TiCoAl2 (Fm-3m) by MACE-MPA-0 (machine-learned potential) (remark: doubtful: the cell is unstable against strain in DFT) -> shear modulus (VRH average) 33.89 GPa, E_Hill 94.29 GPa, C11 161.3 GPa, C12 135.9 GPa, C44 63.81 GPa, Poisson's ratio from the Hill-averaged bulk and shear moduli 0.391
zinc chloride (ZnCl2), freestanding sheet, +1% biaxial strain in its plane by revPBE+D3(BJ) -> EA 3.17 eV
ordered Hf0.5Zr0.5Cl4 (P2), +2.25% shear strain between [100] and [010] by HSE06@PBE -> computed minimum vertical band gap 5.232 eV
anti-Ruddlesden-Popper Sr4Sb2O by mBJ -> hole effective mass (harmonic mean over directions) 0.369 mₑ
CuGaF4 (Cmmm) by LDA (remark: doubtful: it includes the strain energy of another functional's geometry) -> formation energy from the elements -2.12 eV atom⁻¹
LiMg6CrO8 (P4/mmm) by PBE+U -> net magnetization 0.19 μB per atom
PbCaHf2O6 (P4/mmm) by PBEsol -> cell length a 5.777 Å, c-axis length 4.084 Å, crystal density 8.533 g cm⁻³, average nearest-neighbor distance 2.208 Å, shortest center-to-vertex distance in the Ca coordination polyhedron 2.858 Å, largest Ca–ligand distance in the first coordination shell 2.888 Å
BiAsSe2Te, freestanding sheet by PBEsol (remark: doubtful) -> IP 5.56 eV
Cd3ZnTe4 (P3m1) by PW91 -> volume per atom 34.1 Å³ per atom
CsBa2AsBr2 (P-6m2), -0.75% biaxial strain in the (0001) plane by PBE -> volume per atom 41.7 Å³ per atom
B2 PdIn by PBEsol -> cell length a 3.248 Å, crystal density 10.72 g cm⁻³, average nearest-neighbor distance 2.813 Å; vs measured: a = 3.249 Å (B2)
Na2YTe2F (Cmmm) by PBEsol -> min. optical phonon freq. at Γ (imag. as negative) 25.95 cm^-1
AgScNb2O7 (I-4m2), at 2.5 GPa by r²SCAN+rVV10 -> volume per atom 13.6 Å³ per atom
LaAgV2O6 (P4/mmm) by PBEsol -> net magnetization 0.18 μB per atom
VFeN2 (P-4m2) by MACE-MPA-0 (machine-learned potential) -> formation energy from the elements -0.53 eV atom⁻¹
CaZnC2O6 (R-3) by AM05+U -> hole effective mass (harmonic mean over directions) 2.464 mₑ
LaYTi2O6 (P4/mmm) by PBE -> near-Fermi-level density of states (DOS, window half-width ≈ 0.2 eV) 0.428 states/eV per atom
W2Se3S, sheet by PBE -> conduction-band effective mass 0.36 mₑ
Ta2IrCo5 (Amm2) by LDA -> volume per atom 11.9 Å³ per atom
strontium zirconium selenide (SrZrSe3) (P6_3/mmc) by PBEsol -> computed energy band gap 0.00 eV
ordered W0.25Mo0.75N (P-3m1), +1% uniaxial strain along [1-100] by LDA -> average transverse strain -0.259 %
Ga2NP (P3m1) by RPBE -> near-Fermi-level density of states (DOS, window half-width ≈ 0.2 eV) 0.067 states/eV per atom
B2SbN (P-4m2) by PBEsol -> near-Fermi-level density of states (DOS, window half-width ≈ 0.2 eV) 0.353 states/eV per atom, average band velocity magnitude at EF 6.345 10⁵ m/s
Na2PdC2 (P-3m1), -1% biaxial strain in the (0001) plane by PBE -> volume per atom 18.1 Å³ per atom